Computed values

Ag8GaAl2 [C2/m]
functional: DFT-r2SCAN
V_zz at the Ga nucleus: -1.59 ×10²¹ V/m²
EFG asymmetry parameter η at the Ga site: 0.57
absolute value of eQV_zz/h at the gallium nucleus: 6.58 MHz
highest ν_NQR(Ga): 3.46 MHz
V_zz at the Al nucleus: -0.62 ×10²¹ V/m²
EFG asymmetry parameter η at the Al site: 0.23

KAg3Cd(CN)6 [P312]
functional: DFT-r2SCAN
mean Bader charge on potassium atoms: 0.89 e
mean Bader charge on silver atoms: 0.47 e
mean Bader charge on cadmium atoms: 1.42 e
mean Bader charge on carbon atoms: 0.85 e
mean Bader charge on nitrogen atoms: -1.47 e

RhPt3Cu [P21/m]
functional: DFT-r2SCAN
magnetic moment per atom: 0.28 μ_B/atom

SrPtZn4 [P-6m2]
functional: DFT-r2SCAN
colour parameter L*: 84
CIELAB a*: -2
CIELAB b*: 11
C*_ab: 11

Zr6InAl [P4/mmm]
functional: DFT-r2SCAN
absolute value of eQV_zz/h at the aluminum nucleus: 0.742 MHz
highest ν_NQR(Al): 0.223 MHz

NaTl5I6 [C2/m]
functional: r2SCAN+rVV10
VB1–VB2 splitting: 0.08 eV

NaMnI4 [C2/m]
functional: DFT-HSE06
max abs(m) in Mn atomic spheres: 4.34 Bohr magnetons
max abs(m) in I atomic spheres: 0.12 Bohr magnetons

CaFeRuGe2 [I-4m2]
functional: r2SCAN + SOC
MAE density: 0.66 MJ/m³
magnetic anisotropy ΔE: 0.36 meV per magnetic atom
anisotropy field B_a: 4.9 T
magnetic hardness parameter κ: 2.70
theoretical maximum energy product: 23 kJ/m³
spin-only magnetisation: 0.34 T